{"formula": "HgCd2S2Se", "sg": "R3m", "xc": "Stillinger-Weber (force field)", "single-crystal elastic constant C44 [GPa]": 29.06, "Voigt-Reuss-Hill Poisson ratio ν_VRH": 0.268, "longitudinal wave speed cL in a polycrystal [km/s]": 4.086, "aggregate shear-wave velocity VS [km/s]": 2.300, "θD from the mean sound velocity [K]": 257.5}